{"formula": "a-InGaZnO₄ model prepared by cooling at 270 K/ps", "case": "H atom (neighbours Ga at 1.62 Å (which has 3 O), In at 1.92 Å (4 O); nearest O at 2.53 and 2.53 Å) at an O vacancy holding one H (charge -1; as H on metal; the missing O was bonded to 1 In, 1 Ga and 2 Zn; nearest metals Zn at 1.7 Å, Zn at 1.8 Å, Ga at 1.8 Å, In at 2.6 Å and Zn at 3.3 Å)", "xc": "HSE06 on r2SCAN geometries", "remark": "such values missed their lab check, which had only other elements; a learned potential made the glass; it may ionize in a larger cell; metals trap two of the electrons, and in HSE06 such forms are almost never as stable as charge +1", "quadrupole coupling C_Q of ²H [MHz]": 0.094, "field-gradient asymmetry η": 0.09}